Calculated properties

Q: What does DD-RSH-CAM give for C incorporated on the O sublattice in B4 ZnO (remark: the host's gap may be too wide)?
A: The transition level ε(+4/+3) measured from the VBM is 1.79 eV, the transition level ε(+4/+3) measured down from the CBM is 2.15 eV, the transition level ε(+3/+2) measured from the VBM is 2.48 eV, the transition level ε(+3/+2) measured down from the CBM is 1.46 eV, the transition level ε(+2/0) measured from the VBM is 2.54 eV and the transition level ε(+2/0) measured down from the CBM is 1.40 eV.